When MgCd2ZnTe4 (P3m1) is calculated with DFT (PBEsol), the E_f is -0.48 eV atom⁻¹. We ran DFT (PBE) on SmNdFe4Co13 (R3m, No. 160) and found that its E_f is -0.07 eV atom⁻¹. We ran PET-MAD-S 1.6+D3(BJ) (machine-learned potential) on B2NP (P-6m2, No. 187) and found that its E_f is 0.09 eV atom⁻¹. When SnSi11 (C222) is calculated with PET-OMat-S (machine-learned potential), the E_f is 0.34 eV atom⁻¹. When Li2AgSb (Fm-3m, No. 225) is calculated with r2SCAN meta-GGA, the E_f is -0.43 eV atom⁻¹. When Nd2FeO4 (I4/mmm) is calculated with r2SCAN meta-GGA (remark: doubtful: it includes the strain energy of another functional's geometry), the E_f is -2.92 eV atom⁻¹. When Cs2Sn2PtS4 (Fmmm) is calculated with r2SCAN meta-GGA, the E_f is -0.65 eV atom⁻¹. When Zn4SnS6 (Cc, No. 9) is calculated with MACE-MPA-0 (machine-learned potential), the E_f is -0.52 eV atom⁻¹.